DFT results

formula  space group  method  average QTAIM atomic volume of Ag [Å3]  average QTAIM atomic volume of Sn [Å3]  average QTAIM atomic volume of Se [Å3]
Ag2SnSe3  Cmc21  r²SCAN+rVV10  23.8  22.0  31.6